r2SCAN+rVV10 predicts that amorphous SiC₀.₃₈₉ (2.301 g/cm3) (remark: a learned potential made the glass; this method failed its lab check; its conductivities tend to be low) has a Allen-Feldman thermal conductivity (600 K) of 0.815 W/(m K).